{"compound": "a-Al2O3 with an OH site density of 7.2 sites/nm²", "system": "reaction O-H* + MoO2(acac)2 → O-MoO2(acac)* + Hacac (MoO2(acac)2 = bis(acetylacetonato)dioxomolybdenum) at a full inhibitor layer of aniline (bound by aniline + OH* → C6H6N* + H2O; 4.5 per nm²), lateral cell area 1.11 nm², under 10 Pa of gas", "method": "transition-state theory on HSE06-D3(BJ)//r2SCAN+rVV10", "remark": "not checked against measurements; a surface atom is drawn up, over an unknown barrier; crowded by its periodic images; from a constrained structure, not a true saddle; one patch of a glass that a learned potential made; the slab has a lower form; with estimated vibrations", "log10 of the rate constant of the reaction from the adsorbed state in s⁻¹ (250 °C)": -43.8}